lithium zirconium nitride [P-3m1], -0.8% biaxial strain in the (0001) plane / HSE06@PBE / theoretical band-gap energy 2.86 eV
AlB2-type niobium diboride, at 6 GPa / PET-OMAD-S (machine-learned potential) / polycrystalline shear modulus in the Voigt-Reuss-Hill approximation 203.4 GPa / polycrystalline Young's modulus (Hill) 484.1 GPa / C11 560.1 GPa / C12 115.0 GPa / C13 160.9 GPa / C33 372.2 GPa; vs expt.: NbB2 (P6/mmm) at ambient pressure: Young's modulus 637.43 GPa (293 K)